## KCsCAs2 (Cm), (1+1) SL
PET-OMAD-S (machine-learned potential) results
highest zone-centre vibration of the computed cell: 1096 cm⁻¹